Computed values

K3IrB [P4/nmm]
functional: r²SCAN
formation energy: -0.13 eV atom⁻¹

Fe2Al2As2O9 [Pbam]
functional: r2SCAN+U
formation energy: -2.15 eV atom⁻¹

orthorhombic NaLiMgAlBTe<sub>5</sub> [C222<sub>1</sub>, no. 20]
functional: B3LYP
formation energy: -0.72 eV atom⁻¹

tetragonal VMo<sub>3</sub>N [P4/nmm, no. 129]
functional: r²SCAN
formation energy: -0.41 eV atom⁻¹

Y3Se4 [Pm-3m]
functional: r2SCAN+rVV10
formation energy: -2.09 eV atom⁻¹

orthorhombic K<sub>3</sub>FeO<sub>4</sub> [Pnma, no. 62]
functional: r2SCAN+U
formation energy: -1.53 eV atom⁻¹

tetragonal NdBiBr [P4/nmm, no. 129]
functional: r2SCAN+rVV10
formation energy: -1.27 eV atom⁻¹

tetragonal Cd<sub>2</sub>SnSiAs<sub>4</sub> [I-4, no. 82]
functional: HSE06+D3
formation energy: -0.14 eV atom⁻¹

hexagonal Sc<sub>3</sub>TiB<sub>8</sub> [P6/mmm, no. 191]
functional: r²SCAN
formation energy: -0.94 eV atom⁻¹

hexagonal GdAu<sub>3</sub>O<sub>6</sub> [P6<sub>3</sub>/mmc, no. 194]
functional: r²SCAN
formation energy: -0.99 eV atom⁻¹

ScBr3 [R-3c]
functional: r2SCAN+rVV10
formation energy: -1.88 eV atom⁻¹
measured: ScBr3 (R-3): formation enthalpy -743.1 kJ/mol (298 K)

monoclinic Ga<sub>2</sub>AlAs<sub>3</sub> [C2, no. 5]
functional: HSEsol
formation energy: -0.50 eV atom⁻¹

Bi4Ti3O12 [Aea2]
functional: r2SCANh
formation energy: -2.28 eV atom⁻¹

ZnCoS2 [R3m]
functional: r2SCAN+rVV10
formation energy: -0.71 eV atom⁻¹

tetragonal Ag<sub>2</sub>BeGeTe<sub>4</sub> [I-42m, no. 121]
functional: r²SCAN
formation energy: -0.14 eV atom⁻¹

KFePtO4 [P2/c]
functional: r2SCAN+U
formation energy: -1.39 eV atom⁻¹

orthorhombic Ag<sub>2</sub>SnTe<sub>3</sub> [Cmc2<sub>1</sub>, no. 36]
functional: r2SCAN+rVV10
formation energy: -0.11 eV atom⁻¹

trigonal GaGeAs<sub>2</sub> [P-3m1, no. 164]
functional: r2SCAN+rVV10
formation energy: -0.16 eV atom⁻¹

monoclinic Cs<sub>2</sub>SnGeTe<sub>4</sub> [P2<sub>1</sub>/c, no. 14]
functional: r2SCAN+rVV10
formation energy: -0.66 eV atom⁻¹

cubic Ta<sub>3</sub>VRe<sub>4</sub> [Im-3m, no. 229]
functional: r²SCAN
formation energy: -0.45 eV atom⁻¹

orthorhombic Li<sub>2</sub>Mn<sub>3</sub>Co<sub>3</sub>NiGe<sub>3</sub> [Imm2, no. 44]
functional: r²SCAN
formation energy: -0.24 eV atom⁻¹

monoclinic Na<sub>3</sub>BaNiBi<sub>5</sub> [P2<sub>1</sub>/m, no. 11], no spin
functional: r2SCAN+rVV10
formation energy: -0.44 eV atom⁻¹

Zr6AsS4 [C2/m]
functional: r²SCAN
formation energy: -1.41 eV atom⁻¹

tetragonal NaSrCl<sub>4</sub> [I4<sub>1</sub>/amd, no. 141]
functional: r²SCAN
formation energy: -1.99 eV atom⁻¹